Simulation summary

## interstitial H in a stack of monoclinic ZrO2(010) between TiN(001) electrodes, 9.2 Å from the electrode's outer plane at interface 2, in the monoclinic ZrO2, 9.2×10¹³ per cm²
hybrid DFT (HSE06) results
remark: one site in one model; the defect moves or rebonds away from this site; includes a wider rearrangement of the stack; far spins add noise; only one void was searched; not checked against measurements
E_f at the electrode's EF (H2 molecule reference): -0.17 eV

## O_i in an m-HfO2(010) stack with TiN(001) electrodes on both sides, 9.4 Å from the electrode's outer plane at interface 1, in the monoclinic HfO2, 9.4×10¹³ per cm²
LAK results
remark: one site in one model; the defect moves or rebonds away from this site; includes a wider rearrangement of the stack; a lone defect's would differ; only one void was searched; not checked against measurements
E_f at the electrode's EF (O2 molecule reference): -5.31 eV

## interstitial O in a stack of monoclinic HfO2(010) between W(110) electrodes with 5.6 more O per nm², 1.3 Å from the electrode's outer plane at interface 2, 9.4×10¹³ per cm²
LAK results
remark: one site in one model; not checked against measurements
E_f at the electrode's EF (O2 molecule reference): -3.84 eV

## O vacancy in a stack of orthorhombic Hf0.5Zr0.5O2 between W(001) electrodes with 6.0 more O per nm², 3.9 Å from the electrode's outer plane at interface 2, in the orthorhombic Hf0.5Zr0.5O2, at a site bonded to 2 Hf + 1 Zr, 7.5×10¹³ per cm²
hybrid DFT (HSE06) results
remark: one site in one model; includes a wider rearrangement of the stack; not checked against measurements
E_f at the electrode's EF (O2 molecule reference): 3.99 eV
energy cost of moving oxygen from this site to an interstitial site deep in the electrode (negative when favourable): 4.28 eV
interface segregation energy of O from this site, nearer interface (negative if favourable): 0.94 eV

## F_O point defect in a-Al2O3 sandwiched by Pt(111) contacts, 2.5 Å from the electrode's outer plane at interface 1, at a site bonded to 2 Al + 1 Pt, 9.9×10¹³ per cm²
DFT (r2SCAN) results
remark: one site in one model; not checked against measurements
E^f at EF of the metal electrode, vs. F2 and O2 molecules: -1.00 eV

## interstitial Cl in a stack of orthorhombic Hf0.5Zr0.5O2 between TiN(111) electrodes with 5.6 more O per nm², 1.5 Å from the electrode's outer plane at interface 1, 6.3×10¹³ per cm²
DFT (r2SCAN) results
remark: one site in one model; the defect moves or rebonds away from this site; not checked against measurements
E_f at the electrode's EF (Cl2 molecule reference): 0.03 eV

## Al in place of Ti in the a-HfO2 stack between Ti3AlC(001) electrodes, in the electrode's outer plane at interface 1, at a site bonded to 4 Al + 1 C + 1 O, 7.2×10¹³ per cm²
DFT (r2SCAN) results
remark: one site in one model; not checked against measurements
E_form at the electrode's EF, chemical potentials from fcc Al and hcp Ti: 0.83 eV

## O interstitial in a TiN(001)/amorphous Al2O3/TiN(001) stack with 5.2 additional O per nm², 3.2 Å inside the electrode from interface 1, 8.6×10¹³ per cm²
DFT (r2SCAN) results
remark: one site in one model; not checked against measurements
E_f at the electrode's EF (O2 molecule reference): 1.50 eV